Calculated properties

formula, symmetry, case, method, remark, result
Ti2AlN, P63/mmc, "cleavage on the (0001) plane, MAX-phase structure, cut between atomic planes 2.24 Å apart, with Ti outermost on one side and Al on the other", r2SCAN meta-GGA, -, density of broken bonds 39.1 per nm²; longitudinal elastic stiffness along the plane's normal 312 GPa
Al2O3, R-3c, "cleavage on the (01-11) plane, corundum-type structure, a corrugated cut whose sides interlock by 0.44 Å, with O outermost on both sides", r2SCAN meta-GGA, "this cut was chosen for its relaxed work, and a flat one may break fewer bonds", density of broken bonds 21.6 per nm²
PbTe, #225, "cleavage along the (111) plane, cleaved between atomic layers 1.89 Å apart, one surface Te-terminated and the other Pb-terminated", r2SCAN meta-GGA, -, density of broken bonds 16.2 per nm²; longitudinal elastic stiffness along the plane's normal 63 GPa
Y, #194, "cleavage along the (10-10) plane, cut across the 2.13 Å interlayer gap", r2SCAN meta-GGA, "a lower, probably false magnetic state was set aside", density of broken bonds 28.6 per nm²; longitudinal elastic stiffness along the plane's normal 78 GPa
SiC, #186, "cleavage along the (10-10) plane, 6H polytype, a cut that shares one atomic plane's atoms between the two sides, with Si and C outermost on both sides", r2SCAN meta-GGA, "this cut was chosen for its relaxed work, and a flat one may break fewer bonds", density of broken bonds 12.9 per nm²
LiNbO3, R3c, "cleavage on the (10-10) plane, LiNbO3-type structure, a corrugated cut whose sides interlock by 0.24 Å, with O outermost on one side and Li and O on the other", r2SCAN meta-GGA, -, density of broken bonds 25.2 per nm²; longitudinal elastic stiffness along the plane's normal 210 GPa